DFT results

[LAK on r²SCAN geometries] a-InGaZnO₄ (cooling rate 270 K/ps), In atom (bonded to 5 O; 3.98 Å from the defect) at an O vacancy holding one H (charge +1; as H on metal; the missing O was bonded to 2 In and 1 Zn; nearest metals Zn at 1.9 Å, In at 2.1 Å, In at 2.3 Å, Ga at 3.2 Å and Ga at 3.3 Å) (remark: such values missed their lab check, which had only other elements; a learned potential made the glass): ¹¹⁵In quadrupolar coupling constant C_Q = 190 MHz